Simulation summary

Ir₇Rh₂ in P-31m; r2SCAN+SOC; volume per atom: 14.1 Å3/atom
TaSn, (001) film, ≈11 Å thick, Sn → Ga substitution at the outermost Sn sites; HSE06; E_vac − E_F: 4.11 eV
Cu2GeSSe2 in Cm, P substituting for S, 1 in 6; HSE06; calculated largest eigenvalue gap in the neighborhood of the Fermi level: 0.983 eV; calculated HOMO-LUMO energy gap ΔE_HL: 0.000 eV
ordered NbAs₀.₅P₀.₅ in Cm, Hf(Nb) defect (site 3 of 6), doped with 16.7% hafnium; LDA; DOS near E_F (about ±0.4 eV): 0.509 states/eV per atom
GdNiPd₃In in R3m; r2SCAN; formation energy per atom: -0.60 eV/atom
LaY4Al2, (11-20) film, about 8 Å thick (on the ordered crystal's own axes), with In for the outermost Al; PBEsol; average nearest-neighbor distance: 3.092 Å; thickness between the outermost atoms: 5.683 Å; shortest interatomic distance between a substituted site and the remainder of the film: 3.052 Å
Y₂CoZn in Fm-3m; r2SCAN; DOS near E_F (about ±0.4 eV): 0.680 states/eV per atom
Fe₅Ni in P-1; r2SCAN; isotropic aggregate V_P: 5.945 km/s; polycrystalline shear wave velocity: 3.043 km/s; Debye temperature Θ_D from the average sound velocity: 447.7 K